ZnNiGeO4 (space group Cmcm, #63) was studied in HSE06, where its computed min. direct gap equals 3.71 eV.